{"formula": "Zn4SeS2Te", "sg": "I-4", "xc": "r2SCAN-L", "electron effective mass m* [mₑ]": 0.15}
{"formula": "Mo2S2SeTe", "sg": "C2/m, no. 12", "xc": "r2SCAN+rVV10", "remark": "doubtful", "electron effective mass m* [mₑ]": 0.81}
{"formula": "CaPbSe4Sr2", "sg": "P2/m, no. 10", "xc": "mBJ", "electron effective mass m* [mₑ]": 0.37}
{"formula": "In2N3Sc", "sg": "P-3m1, no. 164", "xc": "HISS", "electron effective mass m* [mₑ]": 0.21}